Simulation summary

formula, symmetry, case, method, remark, result
"wurtzite-type AlN with scandium on 41.7% of the cation sites, segregated to every second (0001) plane", -, "stress: 0, cell: Al28Sc20N48, polarization switching: homogeneous, path: via layered hexagonal", r2SCAN+rVV10, not checked against measurements, "transition-state energy for polarization switching, relative to the initial polar state 82.2 meV per formula unit; energy difference between the reversed and initial states at fixed dopant positions 0.0 meV per formula unit"
gas-phase dissociative electron attachment e⁻ + Si(NMe2) → Si⁻ + NMe2, -, -, r2SCAN-D4//ωB97X-D3(BJ), not checked against measurements, 0 K thermochemical threshold energy 2.27 eV
a shorted capacitor of polar (Pca21) Hf0.5Zr0.5O2 (001) between W(110) electrodes, -, "8 cation planes thick, ordered alloy, bcc W strained to fit the film, single domain, polarization counted from cubic fluorite, with Si in place of all the outermost cations at its top interface, polarized away from the top interface", PBEsol on r2SCAN+rVV10 geometries, the same calculation in HSE06 missed its lab check; an interface reacted, Φn (P pointing away from the interface) 1.47 eV; electron Schottky barrier height with polarization pointing toward the interface 1.74 eV; Schottky barrier for holes ΦBp (P away from the contact) 2.65 eV; p-type Schottky barrier with polarisation pointing towards the interface 2.38 eV
one Sb atom on a free-standing pristine HfSe2 monolayer with the octahedral 1T structure, -, -, HSE06+rVV10 on r2SCAN+rVV10 geometries, not checked against measurements; may not be converged, "Eb for penetration through the sheet, from the landing site 2.72 eV"
Sc5Rh2In4, Pbam, "r2SCAN structure, axes c < a < b", DFT (PBEsol), -, areal ballistic conductance for transport normal to the (111) plane 0.408 ×10¹⁵ S/m²
single Mo adatom on W(110) with Cu in a quarter of its top layer, -, -, r2SCAN+rVV10, not checked against measurements; the added element's arrangement is assumed, hopping barrier along the easiest diffusion direction 0.968 eV; activation energy for adatom exchange with a surface atom 1.115 eV
"Sc-doped layered hexagonal GaN (50% of cation sites, layers held flat)", -, "+1% biaxial strain relative to the wurtzite phase's (0001) plane, one Ga24Sc24N48 SQS cell", r2SCAN+rVV10, not checked against measurements, relative energy with respect to the wurtzite film 127.1 meV per formula unit
amorphous In-Zn oxide (In:Zn = 1:1), -, "O atom (bonded to 2 In and 1 Zn; to 2 In and 2 Zn without the defect; 3.86 Å from the defect) at interstitial H (charge -1; as a hydroxyl; nearest metals Zn at 2.5 Å, Zn at 2.6 Å, Zn at 2.7 Å, In at 2.8 Å and Zn at 3.0 Å)", DFT (r2SCAN), "not checked against measurements; a learned potential made the glass; it may ionize in a larger cell; metals trap two of the electrons, and in HSE06 such forms are almost never as stable as charge +1; includes a lasting rearrangement of the glass; without the cell's charged background, about 0.2 eV higher per unit of positive charge; with the core hole its sign may differ", "O 1s BE shift (initial state only) vs. mean O BE of the defect-free film -0.54 eV; ΔEB(O 1s, initial state) with respect to the same site in the defect-free cell -0.24 eV"